First-principles data

Within r²SCAN, VNbB (space group I4/mmm) is found to have a unit-cell edge length a of 3.319 Å and a c-axis lattice parameter of 13.12 Å.
Within r²SCAN+SOC, a neutral carbon vacancy (next to 6 V) in VNbCSn (space group P-3m1) (supercell size: 32 atoms) is found to have a density of states within about 0.4 eV of the Fermi energy of 0.539 states/eV per atom.
The (010) face of lithium zirconate (Li2ZrO3) (space group Cmmm) (4.7 Å thick film) was studied in HSE12s, where its valence band maximum below the vacuum level equals 7.09 eV.
Within SevenNet-0 (machine-learned potential), K2HOCl (space group P21/m) is found to have an E_f of -1.64 eV atom⁻¹.
Within HSE, the (11-20) face of YFrO2 (space group P63/mmc) (7.1 Å thick film) is found to have an electron affinity (EA) of 0.88 eV.
Within HSE, the (10-10) face of RhRu5 (space group R32) (5.4 Å thick film) is found to have a density of states within about 0.2 eV of the Fermi energy of 1.017 states/eV per atom.
The (100) surface of TiIrCoGe (space group I-4m2) (9.6 Å film) was studied in HISS (remark: doubtful: it includes the strain energy of another functional's geometry), where its specific surface energy equals 2.88 J/m².
The (0001) surface of Pd2Sn3 (space group P63/mmc) (13.0 Å film) was studied in LDA, where its work function equals 4.18 eV.
Within GGA-PBEsol, Sn substituting for Ga (4-fold site) in Ca2AgGa3Ge4 (space group C222) (1 in 9) is found to have a density of states within about 0.4 eV of the Fermi energy of 0.322 states/eV per atom.
Y3Sb (space group P1) was studied in HSE, where its density of states within about 0.4 eV of the Fermi energy equals 0.944 states/eV per atom.
Within r²SCAN, ruthenium incorporated on the iron sublattice (site 1 of 4) in Fe4Mn3 (space group R3m) (Ru doping level: 25%) (remark: not the ground state; doubtful) is found to have a unit-cell edge length a of 2.676 Å, a c-axis lattice parameter of 44.64 Å, a mean dopant-site bond length (CN = 12) of 2.649 Å and a ΔV/V (per-atom volumes) of 3.084 %.
Iron incorporated on the tin sublattice in SnNbS2Se2 (space group P-3m1) (1 of 4 replaced) was studied in r²SCAN+rVV10 (remark: doubtful: the run may have ended in a false, metastable or unconverged electronic or spin state), where its mean dopant-site bond length (CN = 6) equals 2.339 Å.
Within GGA-PBEsol, the (100) face of ordered Sc0.2In0.8N (space group I4/m) (14.6 Å thick film) is found to have an electron affinity (EA) of 4.33 eV.
Within vdW-DF-C09, Bi2In2Zr5Hf3 (space group Imm2) is found to have a density of states within about 0.4 eV of the Fermi energy of 0.848 states/eV per atom.
The (110) face of SnRuSc2 (space group P4/mmm) (6.8 Å thick film) was studied in r²SCAN, where its specific surface energy equals 1.42 J/m².
Within r²SCAN, the (100) face of Al5Ni2Ti (space group I4/mmm) (9.8 Å thick film) is found to have an average nearest-neighbor distance of 2.467 Å, a separation of the film's two opposite outermost atomic planes of 8.037 Å and a smallest interatomic separation of 2.319 Å.
A neutral indium vacancy (site 2 of 2) in ordered In0.75Al0.25As (space group Amm2) (32-atom host supercell, chemical potentials taken from the elemental phases) was studied in r²SCAN, where its E_f equals 3.80 eV.
Within HSEsol, Pb7S4Se3 (space group P1) is found to have a calculated largest energy gap near the Fermi level of 0.600 eV and a calculated energy gap between occupied and unoccupied states of 0.600 eV.
A neutral cadmium vacancy in Hg2CdS3 (space group I-4m2) (supercell size: 30 atoms) was studied in r²SCAN, where its average nearest-neighbor outward relaxation at the defect site equals -0.145 Å and its greatest distance moved by any host atom equals 0.146 Å.
Within GGA-PBEsol, the (001) face of RhIrLa2B2N2 (space group P-4m2) (22.5 Å thick film) is found to have a work function of 2.09 eV.
Within GGA-PBEsol, a neutral In vacancy (next to 2 As and 2 P) in In3GaPAs3 (space group P1) (32-atom cell, from the pure elements) is found to have an E_f of 3.57 eV.
Within GGA-PBEsol, CoRuAg3Cu3 (space group P2/m) is found to have an avg. distance from Co to its 12 NNs of 2.669 Å and an avg. distance from Ru to its 12 NNs of 2.674 Å.
Within HSE, the (11-20) surface of MgCd2STe2 (space group P3m1) (4.4 Å film) is found to have a specific surface energy of 0.22 J/m².
The (11-20) surface of Mg2HgZn2Se5 (space group R3m) (4.1 Å film) was studied in r²SCAN, where its specific surface energy equals 0.31 J/m².
Within MS-B86bl, Ag2LaMg (space group P63/mmc) (remark: doubtful: it includes the strain energy of another functional's geometry) is found to have an E_f of -0.33 eV atom⁻¹.
The (100) face of Pd2CeSi2 (space group I4/mmm) (4.1 Å thick film) was studied in GGA-PBEsol, where its work function equals 4.13 eV.
Within GGA-PBEsol, yttrium niobate (YNbO4) (space group P2/c) is found to have a B_0 of 161 GPa.
A neutral iodine vacancy in potassium dichloroiodate (KICl2) (space group C2/c) (supercell size: 32 atoms) was studied in GGA-PBEsol, where its average nearest-neighbor outward relaxation at the defect site equals 0.165 Å and its greatest distance moved by any host atom equals 0.493 Å.
Ni3Pt3Ir (space group R-3) was studied in PET-OMat-S (machine-learned potential), where its elastic stiffness coefficient c44 equals 76.73 GPa, its isotropic Poisson ratio (VRH) equals 0.331, its polycrystalline longitudinal sound velocity equals 4.476 km/s, its polycrystalline transverse sound velocity equals 2.250 km/s and its θ_D from elastic constants equals 315.5 K.
Within optB88-vdW, the (10-10) surface of Mo3Co3Al2 (space group R32) (6.0 Å film) is found to have a density of states within about 0.2 eV of the Fermi energy of 1.173 states/eV per atom.
Within BEEF-vdW, Ba substituting for Sr in Sr2PdGa10 (space group I4/mmm) (1 in 4) (remark: doubtful: it includes the strain energy of another functional's geometry) is found to have a substitution energy of -0.22 eV.
Arsenic incorporated on the oxygen sublattice in rhombohedral barium bismuthate (space group R-3) (1 of 18 replaced) was studied in PBEsol+D3 (remark: doubtful: it includes the strain energy of another functional's geometry), where its substitution energy equals 2.15 eV.